First-principles data

formula, symmetry, functional, remark, result
orthorhombic Bi2TeO5(100) with a cubic Li2S(110) overlayer, -, r²SCAN+rVV10 with HSE06 band edges, -, valence offset (film less substrate) 0.739 eV; conduction offset (film less substrate) 1.98 eV
monolayer PdSe2 on NbS2, -, r²SCAN+rVV10 with HSE06 band edges, "this method failed a lab check: a barrier's change between two contacts, against spectra", electron barrier 1.78 eV; hole barrier 0.462 eV
fcc Au(100) on top of monoclinic ZrO2(110), -, r²SCAN+rVV10, this method failed a lab check: work of separation, work of separation 0.984 J/m²
I4/mmm In(101) on Pnma SrSnO3(001), -, r²SCAN+rVV10 with HSE06 band edges, this method failed a lab check: a barrier's change between two metals on one substrate, electron barrier 0.452 eV; hole barrier 3.12 eV
rhombohedral KLuS2(10-14) with a β-PbF2(110) overlayer, -, r²SCAN+rVV10 with HSE06 band edges, -, valence offset (film less substrate) -2.41 eV; conduction offset (film less substrate) -0.262 eV
hexagonal BeO(10-10) on top of delafossite CuCrO2(11-20), -, r²SCAN+rVV10, -, work of separation 1.05 J/m²; shortest distance across 1.66 Å; interface dipole 0.106 eV
Pnma PtSi(100) on Fm-3m MgO(100), -, r²SCAN+rVV10, this method failed a lab check: work of separation, work of separation 1.26 J/m²
"fcc Pd(111) on top of fcc Cu(111), coincidence cell 2", -, r²SCAN+rVV10, -, work of separation 3.81 J/m²; shortest distance across 2.39 Å; contact potential 0.316 eV
Pm-3m FeNi3(100) on Fd-3m Si(100), -, r²SCAN+rVV10, -, shortest distance across 2.22 Å; interface dipole -0.0655 eV
HfTi3Fe4Sb4, "Pm, no. 6", r²SCAN, -, volume 17.4 Å³/atom
P63mc ZnO(10-10) on Cmc21 Si2N2O(110), -, r²SCAN+rVV10, -, work of separation 2.00 J/m²; shortest distance across 1.65 Å; interface dipole -0.331 eV
film of Re(0001) on SnO2(110), -, r²SCAN+rVV10, this method failed a lab check: a work of adhesion's change between two substrates, work of separation 1.94 J/m²; work of adhesion (at most twice the metal's surface energy) 1.94 J/m²; contact angle 113 degrees
fcc Cu(100) on top of marcasite-type CuSe2(010), -, r²SCAN+rVV10, -, work of separation 1.62 J/m²; shortest distance across 2.37 Å; contact potential -0.643 eV
hexagonal NiSb(10-11) on top of rock-salt MgO(100), -, r²SCAN+rVV10, this method failed a lab check: work of separation, work of separation 1.04 J/m²
cubic CdTe(110) with a fergusonite GdNbO4(110) overlayer, -, r²SCAN+rVV10 with HSE06 band edges, 4f levels left out, valence offset (film less substrate) -1.90 eV; conduction offset (film less substrate) 2.00 eV
hexagonal Ti(0001) contact to cubic C(111), -, r²SCAN+rVV10 with HSE06 band edges, this method failed a lab check: a barrier's change between two metals on one substrate, electron barrier 4.20 eV; hole barrier 1.10 eV
β-TeO3(10-11) with a trirutile ZnSb2O6(100) overlayer, -, r²SCAN+rVV10 with HSE06 band edges, -, valence offset (film less substrate) -0.00196 eV; conduction offset (film less substrate) -0.336 eV
"CaCu5-type ThIr5(0001) on top of cubic Li3Sb(110), coincidence cell 2", -, r²SCAN+rVV10, -, shortest distance across 2.58 Å; interface dipole 1.58 eV
rhombohedral Bi(01-12) contact to cubic CaSe(100), -, r²SCAN+rVV10 with HSE06 band edges, this method failed a lab check: a barrier's change between two metals on one substrate, electron barrier 1.52 eV; hole barrier 1.32 eV
"bcc Mo(110) contact to cubic BaF2(111), coincidence cell 2", -, r²SCAN+rVV10 with HSE06 band edges, this method failed a lab check: a barrier's change between two metals on one substrate, electron barrier 2.18 eV; hole barrier 6.66 eV
film of Ru(0001) on N-terminated tungsten carbide-structured TaN(10−12), -, r²SCAN+rVV10, -, work of separation 3.07 J/m²; work of adhesion (at most twice the metal's surface energy) 3.07 J/m²; contact angle 93.1 degrees; spacing 1.57 Å
Fm-3m Al(111) on R-3c Cr2O3(0001), -, r²SCAN+rVV10 with HSE06 band edges, this method failed a lab check: a barrier's change between two metals on one substrate, electron barrier 1.56 eV; hole barrier 2.99 eV
"P63/mmc BN(0001) on Fd-3m Ge(110), fit 3", -, r²SCAN+rVV10 with HSE06 band edges, -, valence offset (film less substrate) -2.51 eV; conduction offset (film less substrate) 2.33 eV
BaCuAlSi2S7, "P31, no. 144", r²SCAN, -, volume 22.0 Å³/atom